DFT results

o-Hf0.5Zr0.5O2(100) on a-SiO2, Hf atom (bonded to 5 O at 1.94 to 2.16 Å; 2.3 Å from the defect's centre; 1.0 Å into the orthorhombic Hf0.5Zr0.5O2 from the interface) at an O vacancy (charge +2; 0.6 Å into the amorphous SiO2 from the interface) in a stack | PBEsol ΔSCF on HSE06 geometries (remark: atoms' shifts narrowly missed their lab check; one small model of the interface; the alloy is an ordered stand-in; includes a wider rearrangement of the stack; atoms move off their sites; the frozen core made Hf's shifts 21% too large in test molecules) | Hf 4f core-level shift relative to the same atom in the defect-free structure 0.06 eV | ΔEB^initial(Hf 4f) vs. the same atom without the defect 0.03 eV | final-state (screening) contribution to the Hf 4f binding energy shift relative to the same atom in the defect-free structure 0.03 eV
amorphous HfO2/amorphous InGaZnO4 heterostructure, Hf atom (bonded to 6 O at 1.99 to 2.23 Å; 5.5 Å from the defect's centre; 1.0 Å into the amorphous HfO2 from the interface) at a Ga vacancy with added 2 H (charge -1; 4.0 Å into the amorphous InGaZnO4 from the interface) in a stack | r2SCAN ΔSCF on HSE06 geometries (remark: atoms' shifts narrowly missed their lab check; one small model of the interface; includes a wider rearrangement of the stack; the passivant doesn't stay bonded at the defect; the frozen core made Hf's shifts 21% too large in test molecules) | Hf 4f core-level shift relative to the same atom in the defect-free structure -0.83 eV
monoclinic HfO2(001) on amorphous SiO2, Hf atom (bonded to 6 O at 2.02 to 2.81 Å; 3.1 Å from the defect's centre; 1.1 Å into the monoclinic HfO2 from the interface) at an O vacancy (charge -2; 3.4 Å into the monoclinic HfO2 from the interface) in a stack | HSE06 ΔSCF (remark: atoms' shifts narrowly missed their lab check; one small model of the interface; the frozen core made Hf's shifts 21% too large in test molecules) | Hf 4f XPS chemical shift from the mean line inside the monoclinic HfO2 layer of the defect-free stack -1.52 eV
film of HfO2 on SiO2-covered Si(110), Hf atom (bonded to 1 H at 1.84 Å and 5 O at 1.92 to 2.30 Å; bonded to the added H; 2.0 Å into the amorphous HfO2 from the SiO2/HfO2 interface nearest the channel's lower face) at interstitial H (charge -1; 0.3 Å into the amorphous HfO2 from the SiO2/HfO2 interface nearest the channel's lower face) in a stack | r2SCAN ΔSCF on HSE06 geometries (remark: atoms' shifts narrowly missed their lab check; one small model of the interface; without the defect, a final state kept from drawing electrons into an empty level; a final state kept from drawing electrons into an empty level; the frozen core made Hf's shifts 21% too large in test molecules) | Hf 4f core-level shift relative to the same atom in the defect-free structure -0.98 eV
amorphous HfO2 film on a monolayer of WS2, Hf atom (bonded to 6 O at 1.95 to 2.68 Å; 2.5 Å from the defect's centre; 2.5 Å into the amorphous HfO2 from the interface) at an O vacancy (charge +2; 1.1 Å into the amorphous HfO2 from the interface) in a stack | r2SCAN ΔSCF on HSE06+D3(BJ) geometries (remark: atoms' shifts narrowly missed their lab check; one small model of the interface; atoms move off their sites; the defect has rebonded away from its first site; the frozen core made Hf's shifts 21% too large in test molecules) | Hf 4f core-level shift relative to the same atom in the defect-free structure 0.90 eV
HfZrO4 (Pc), Ta on Hf's site next to interstitial H, polar orthorhombic phase, Hf and Zr in alternate (001) planes, charge -2, atom: Hf with 7 O at 2.07 to 2.33 Å and 1 H at 2.11 Å, 2.1 Å from the defect | HSE06 ΔSCF on r2SCAN geometries (remark: such values missed their lab check, which had only other elements; the frozen core may make Hf's shifts 10 to 20% too large) | change in hafnium 4f binding energy from its perfect-crystal value -0.69 eV
monoclinic zirconia, V(O)–Hf(Zr) center, charge +2, on the O site with 3 Zr at 2.05 to 2.16 Å, atom: Hf with 6 O at 2.02 to 2.14 Å, part of the defect | HSE06 ΔSCF on r2SCAN geometries (remark: such values missed their lab check, which had only other elements; the frozen core may make Hf's shifts 10 to 20% too large) | Hf 4f core-level shift with respect to Hf_Zr in the 0 charge state 0.50 eV
W(110)/amorphous HfO2/W(110) with an excess of 6.2 O atoms nm⁻², Hf atom (bonded to 6 O at 2.05 to 2.42 Å and 1 N at 2.10 Å; bonded to the added N; 3.0 Å into the amorphous HfO2 from the electrode's outer plane) at N on O's site (1.3 Å outside the electrode's outer plane) in a stack | LAK ΔSCF on r2SCAN geometries (remark: atoms' shifts narrowly missed their lab check; one small model of the interface; the stack has a lower, rebuilt form; without the defect, a final state screened by an electron from the metal, up to 1 eV under the poorly screened one; a final state screened by an electron from the metal, up to 1 eV under the poorly screened one; the frozen core made Hf's shifts 21% too large in test molecules) | Hf 4f core-level shift relative to the same atom in the defect-free structure -0.34 eV
sapphire (alumina), V(Al)–Hf(Al) center, charge -2, atom: Hf with 6 O at 1.89 to 2.24 Å, part of the defect | HSE06 ΔSCF on r2SCAN geometries (remark: such values missed their lab check, which had only other elements; the frozen core may make Hf's shifts 10 to 20% too large) | Hf 4f core-level shift with respect to Hf_Al in the +1 charge state -1.15 eV
Si(001)–HfO2 interface, Hf atom (bonded to 5 O at 1.99 to 2.08 Å and 1 Cl at 2.73 Å; bonded to the added Cl; 2.5 Å into the amorphous HfO2 from the interface) at a Si dangling bond (backed by three Si) with added Cl (charge 0; at the interface) in a stack | PBEsol ΔSCF on HSE06 geometries (remark: atoms' shifts narrowly missed their lab check; one small model of the interface; without the defect, a final state kept from drawing electrons into an empty level; a final state kept from drawing electrons into an empty level; the frozen core made Hf's shifts 21% too large in test molecules) | Hf 4f core-level shift relative to the same atom in the defect-free structure -0.18 eV | ΔEB^initial(Hf 4f) vs. the same atom without the defect -0.23 eV | final-state (screening) contribution to the Hf 4f binding energy shift relative to the same atom in the defect-free structure 0.05 eV